Calculated properties

Crystal & Symmetry & Theory & Remark & Result \\
\hline
Co-Pd-Ni compound Co$_{3}$PdNi$_{3}$ & R3, no. 146 & PBE & - & net spin moment 1.05 Bohr magnetons per atom \\
W$_{2}$MoReS$_{8}$ (tungsten molybdenum rhenium sulfide) & P3m1, no. 156 & GFN1-xTB (tight binding) & doubtful: it relaxed to a cell whose proportions differ from the given one's by over 8% & atomic volume 17.3 A^3/atom \\
Cs$_{3}$Rb$_{5}$O$_{4}$ (cesium rubidium oxide) & R3m, no. 160 & PBEsol & - & configurational energy relative to the ordered Cm structure containing 58% unlike pairs -0.257 meV/atom \\
NbNiSi$_{2}$ (niobium nickel silicide) & I-4m2, no. 119 & PET-OMat-S (machine-learned potential) & - & lowest zone-centre optic mode frequency (negative when imaginary) -153.8 cm⁻¹ \\